Computed values

When a free-standing (011) film of 8 cation layers cut from polar orthorhombic (Pca21) HfO2 (polar axis c, with 1 H2O taken up on each face per 37 Å² cell) is calculated with LDA on r2SCAN+rVV10 geometries (remark: not checked against measurements; includes the effect of the field from its faces' net charge), the excess energy per surface area (mean of both faces, relative to the crystal and free H2O at 0 K) is 1.026 J/m² and the energy relative to the bulk monoclinic (P21/c) phase and free H2O at 0 K is 345.9 meV per cation. When a free-standing (100) film of 2 cation layers cut from non-polar orthorhombic (Pbcn) ZrO2 (indexed on a 5.0 × 5.6 × 5.2 Å cell, bare) is calculated with r2SCAN+rVV10 (remark: not checked against measurements; the Pbcn crystal isn't quite a minimum; the film left that phase as it relaxed, and what it became depends on the search), the excess energy per surface area (mean of both faces, relative to the crystal) is 1.445 J/m², the energy relative to the bulk monoclinic (P21/c) phase is 1454.7 meV per cation and the magnitude of the difference between its faces' vacuum levels is 0.00 eV. When a free-standing (112) film of 8 cation layers cut from tetragonal (P42/nmc) Hf0.5Zr0.5O2 (indexed on a 3.6 × 3.6 × 5.2 Å cell, Hf and Zr in alternate planes, in-plane lattice relaxed, with areas as cut, bare) is calculated with LDA on r2SCAN+rVV10 geometries (remark: not checked against measurements; the film left that phase as it relaxed, and what it became depends on the search), the excess energy per surface area (mean of both faces, relative to the crystal) is 1.649 J/m², the energy relative to the bulk monoclinic (P21/c) phase is 556.3 meV per cation and the magnitude of the difference between its faces' vacuum levels is 0.00 eV.